DFT results

tetragonal RuO2 [P4_2/mnm, tetragonal] was studied in PBE, where its density of states within about 0.2 eV of the Fermi energy equals 0.564 states/eV per atom.
A (11-20)-oriented surface of rhombohedral TiHfCN [R3m, rhombohedral] (4.7 Å thick film) was studied in r2SCAN, where its density of states within about 0.2 eV of the Fermi energy equals 0.287 states/eV per atom.
A (010)-oriented surface of orthorhombic TiAl2 [Cmmm, orthorhombic] (12.1 Å thick film) was studied in WC, where its density of states within about 0.2 eV of the Fermi energy equals 0.463 states/eV per atom.
A (001) film of AuCu5 (about 13 Å thick ({111} on the underlying cubic axes), with Mg for the outermost Cu) was studied in WC, where its density of states within about 0.2 eV of the Fermi energy equals 0.358 states/eV per atom.
The (100) surface of IrO2 [P42/mnm] (9.1 Å film) was studied in PBE, where its density of states within about 0.2 eV of the Fermi energy equals 0.758 states/eV per atom.
Within PBEsol, bcc Fe is found to have a density of states within about 0.2 eV of the Fermi energy of 0.972 states/eV per atom, a ⟨vF⟩ of 3.925 10⁵ m/s, a DOS spin polarization near EF of 46.61 % and a maximum local spin moment of 2.237 μ_B. Measurements on it find an ordered moment of 2.18 μB (for Fe, spin moment, 3d plus 4s, neutron diffraction).
Within PBEsol, tetragonal LaAgSb2 [P4/nmm, tetragonal] (remark: doubtful) is found to have a density of states within about 0.2 eV of the Fermi energy of 0.264 states/eV per atom.
A (010)-oriented surface of orthorhombic NiSi [Pmmn, orthorhombic] (6.5 Å thick film) was studied in vdW-DF2, where its density of states within about 0.2 eV of the Fermi energy equals 0.379 states/eV per atom.
A (100)-oriented surface of orthorhombic PdNiGe2 [Pmn2_1, orthorhombic] (7.0 Å thick film) was studied in r2SCAN, where its density of states within about 0.2 eV of the Fermi energy equals 0.444 states/eV per atom.
A (001)-oriented surface of monoclinic Ni2Cu3 [C2/m, monoclinic] (15.9 Å thick film) was studied in PBEsol, where its density of states within about 0.2 eV of the Fermi energy equals 0.884 states/eV per atom, its DOS spin polarization near EF equals -34.76 % and its maximum local spin moment equals 0.281 μ_B.
A (110)-oriented surface of α-TiPd (9.6 Å thick film) was studied in optB86b-vdW, where its density of states within about 0.2 eV of the Fermi energy equals 1.235 states/eV per atom.
A (11-20)-oriented surface of hcp Ru (9.5 Å thick film) was studied in LDA, where its density of states within about 0.2 eV of the Fermi energy equals 1.431 states/eV per atom.
A (100)-oriented surface of tetragonal LaNi2B2C [I4/mmm, tetragonal] (7.6 Å thick film) was studied in r2SCAN+rVV10, where its density of states within about 0.2 eV of the Fermi energy equals 0.356 states/eV per atom.
Within r2SCAN+D3(BJ), a (001)-oriented surface of tetragonal In3GaBi4 [I-42m, tetragonal] (4.9 Å thick film) (remark: doubtful) is found to have a density of states within about 0.2 eV of the Fermi energy of 0.299 states/eV per atom.
CaFeCoP2 [I-4m2] was studied in LDA, where its density of states within about 0.2 eV of the Fermi energy equals 0.508 states/eV per atom.
Within r2SCAN, a (110)-oriented surface of cubic W [Im-3m, cubic] (6.7 Å thick film) is found to have a density of states within about 0.2 eV of the Fermi energy of 0.780 states/eV per atom.
Within PBEsol, a (110)-oriented surface of cubic MnCo [Pm-3m, cubic] (7.9 Å thick film) is found to have a density of states within about 0.2 eV of the Fermi energy of 1.212 states/eV per atom, a DOS spin polarization near EF of 33.13 % and a maximum local spin moment of 3.050 μ_B.
tetragonal LiCu2P2 [I4/mmm, tetragonal] was studied in PBE, where its density of states within about 0.2 eV of the Fermi energy equals 0.201 states/eV per atom.
Within r2SCAN, monoclinic ScNbSe4 [P2/m, monoclinic] is found to have a density of states within about 0.2 eV of the Fermi energy of 0.173 states/eV per atom.
The (001) surface of rock-salt YAs [Fm-3m] (17.2 Å film) was studied in WC, where its density of states within about 0.2 eV of the Fermi energy equals 0.101 states/eV per atom.
rhombohedral AlCu [R-3m, rhombohedral] was studied in PBE, where its density of states within about 0.2 eV of the Fermi energy equals 0.311 states/eV per atom and its ⟨vF⟩ equals 9.534 10⁵ m/s.
A (010)-oriented surface of orthorhombic WIrO4 [Cmmm, orthorhombic] (6.8 Å thick film) was studied in WC, where its density of states within about 0.2 eV of the Fermi energy equals 0.891 states/eV per atom.
hexagonal La2Al2I [P6_3/mmc, hexagonal] was studied in PBEsol, where its density of states within about 0.2 eV of the Fermi energy equals 0.425 states/eV per atom.
A (110)-oriented surface of cubic NbC [F-43m, cubic] (8.5 Å thick film) was studied in PBE, where its density of states within about 0.2 eV of the Fermi energy equals 0.422 states/eV per atom.